Calculated properties

We ran DFT (r2SCAN) on orthorhombic In$_{13}$Sn$_{3}$ (Amm2) and found that its In 5s PDOS at E$_{F}$ (states/eV/In atom) is 0.11, its In 5p PDOS at E$_{F}$ (states/eV/In atom) is 0.31, its Sn 5s PDOS at E$_{F}$ (states/eV/Sn atom) is 0.070 and its Sn 5p PDOS at E$_{F}$ (states/eV/Sn atom) is 0.44.
When tetragonal Ag$_{8}$Zn (I4/mmm) is calculated with DFT (r2SCAN), the ⟨V$_{Bader}$⟩(Ag) is 17.4 Å^3 and the ⟨V$_{Bader}$⟩(Zn) is 13.6 Å^3.
We ran DFT (r2SCAN) on tetragonal Ni$_{5}$SnP (P4/mmm) and found that its ⟨V$_{Bader}$⟩(Ni) is 11.4 Å^3, its ⟨V$_{Bader}$⟩(Sn) is 15.1 Å^3 and its ⟨V$_{Bader}$⟩(P) is 12.8 Å^3.
We ran r²SCAN+U on orthorhombic Ba$_{4}$Mn$_{2}$PtO$_{10}$ (Cmce) and found that its C$_{11}$ is 200 GPa, its C$_{12}$ is 73.7 GPa, its C$_{13}$ is 58.2 GPa, its C$_{22}$ is 184 GPa, its C$_{23}$ is 78.7 GPa and its C$_{33}$ is 154 GPa.
When tetragonal Ba$_{5}$Mg$_{4}$In$_{4}$ (I4/m) is calculated with DFT (r2SCAN), the plasma energy ħω_p is 2.21 eV, the Fermi-surface rms average of v$_{F}$ is 2.97 ×10⁵ m/s, the figure of merit ρ$_{0λ}$ is 32.6 ×10⁻¹⁶ Ω m², the minimum plasma energy ħω_p is 1.98 eV, the largest intraband plasma frequency is 2.62 eV and the product of bulk resistivity and mean free path (ρ$_{0λ}$) along the optimal axis is 24.1 ×10⁻¹⁶ Ω m².
When hexagonal Mg$_{6}$Cu$_{6}$Zn (P6/mmm) is calculated with DFT (r2SCAN), the imaginary part of the dielectric constant due to interband transitions at 3 eV is 5.0 and the imaginary part of the dielectric constant due to interband transitions at 5 eV is 3.3.
When the 193Ir Mössbauer spectrum of Cr2Rh3Ir4 (C2/m) is calculated with DFT (r2SCAN), the mean isomer shift δ with respect to metallic iridium is 0.79 mm/s.
When TiNiIrZn (F-43m) is calculated with DFT (r2SCAN), the plasma energy ħω_p is 4.66 eV, the Fermi-surface rms average of v$_{F}$ is 4.07 ×10⁵ m/s, the figure of merit ρ$_{0λ}$ is 9.76 ×10⁻¹⁶ Ω m² and the transport spin polarization P$_{t}$ is 18 %.
When monoclinic Y$_{6}$ZnS$_{5}$ (C2/m) is calculated with DFT (r2SCAN), the ⟨V$_{Bader}$⟩(Y) is 15.6 Å^3, the ⟨V$_{Bader}$⟩(Zn) is 30.8 Å^3 and the ⟨V$_{Bader}$⟩(S) is 27.5 Å^3.
When monoclinic Pd$_{6}$Ag$_{3}$Ga (P2$_{1}$/m) is calculated with DFT (r2SCAN), the 4p orbital population per Ga atom (occupied states) is 2.0 and the centre of gravity of the occupied Ga 4p states with respect to the Fermi energy is -3.91 eV.
When tetragonal NiRh$_{2}$Cu (P4mm) is calculated with DFT (r2SCAN), the imaginary part of the dielectric constant due to interband transitions at 0.5 eV is 181, the imaginary part of the dielectric constant due to interband transitions at 0.75 eV is 135, the imaginary part of the dielectric constant due to interband transitions at 1 eV is 82, the imaginary part of the dielectric constant due to interband transitions at 1.25 eV is 51, the imaginary part of the dielectric constant due to interband transitions at 1.5 eV is 42 and the imaginary part of the dielectric constant due to interband transitions at 2 eV is 25.
We ran DFT (r2SCAN) on tetragonal Mg$_{4}$Cu$_{3}$Ag (P4/mmm) and found that its 3d orbital population per Cu atom (occupied states) is 9.9, its centre of gravity of the occupied Cu 3d states with respect to the Fermi energy is -3.12 eV, its 4d orbital population per Ag atom (occupied states) is 9.9 and its centre of gravity of the occupied Ag 4d states with respect to the Fermi energy is -5.62 eV.